Simulation summary

Crystal	Symmetry	System	Method	Remark	Result
interstitial H near the interface of amorphous ZrO2 on amorphous Al2O3	-	4.7 Å into the amorphous Al2O3 from interface 2, bonded to 1 O at charge +1, bonded to 2 Al at charge -1	DFT-HSE06	one site in one model; a metastable level; this method missed its lab check	(0/-1) charge transition level above the a-ZrO2 VBM 2.22 eV; conduction band minimum of amorphous ZrO2 minus the (0/-1) charge transition level 2.84 eV; (0/-1) charge transition level above the a-Al2O3 VBM 1.98 eV; conduction band minimum of amorphous Al2O3 minus the (0/-1) charge transition level 3.45 eV
wurtzite ZnO	P63mc, no. 186	Si_{Zn}–Ag_{Zn}, charge +2, spin 1/2, about C1 symmetry, nucleus: Zn with 4 O at 1.94 to 2.13 Å, 3.39 Å from the atom with the most spin	r2SCAN on HSE06 geometries	the isotropic part lacks core polarization	isotropic hyperfine coupling constant of ⁶⁷Zn -9.07 MHz; Zn-67 anisotropic HFCC A_dip (A∥ = A_iso + 2A_dip) -1.29 MHz
α-cristobalite SiO2(101) with a single-silanol density of 4.9 nm⁻²	-	band of the rock of CH3 bonded to Si (the lower in wavenumber of 2 such; 3 modes per cell) at the reacting site after the step O-H* + SiMe3(NC4H8) → O-SiMe2(NC4H8)* + CH4, cell area 1.6 nm²	DFT-PBEsol	such values missed their lab check in r2SCAN+rVV10; the product may have lower forms; less sure, as it couples to atoms that were held	harmonic vibrational frequency (intensity-weighted average) 688 cm^-1
Ag impurity in a Σ13 [001](510) symmetric tilt boundary of BCC Mo	-	solute in place of Mo, solute density per area 1.32 nm⁻²	DFT-r2SCAN	-	smallest distance between an silver atom and any molybdenum atom 2.94 Å; Q_Bader of solute Ag -0.46 e; dilation normal to the GB plane relative to the clean GB 0.05 Å
homogeneous gas reaction SiCl(CH3)3 + O → SiCl(CH2)(CH3)2 + OH (abstraction by O)	-	-	CCSD(T)//ωB97X-D3(BJ)	-	Δ_rH(298 K) -0.4 kJ mol⁻¹
VN	P-6m2, no. 187	Re solute, rich limits from the elemental reference phases or the onset of spontaneous vacancy formation, neglecting secondary compound phases	DFT-r2SCAN	this method missed its lab check	equilibrium activation energy Q for diffusion via V vacancies in the V-rich limit, measured from its lowest-energy site 7.36 eV; activation energy for V-vacancy-mediated diffusion at equilibrium under N-rich conditions, referenced to the most stable site 4.65 eV
alpha-Al2O3	R-3c	C on Al's site, net spin 0 μB at charge +1 and 1 μB at charge 0	DD-r2SCAN	-	ΔQ (+1/0) 1.54 amu^½ Å; largest single-atom relaxation between charge states +1 and 0 0.20 Å
SiHCl3* → SiCl3* + H* step on CsCl-type RuSi(110) with Ru/Si termination and 16.5 Ru atoms nm⁻² of precoverage	-	surface cell area 0.97 nm²	r2SCAN+rVV10//rev-vdW-DF2	the same calculation in rev-vdW-DF2 missed its lab check on clean surfaces' barriers; the program warned about an electronic state; the clean surface's value is doubtful; the saddle is mainly another motion than the bond's breaking	transition-state energy relative to that on the clean surface, both referenced to the gas phase -0.53 eV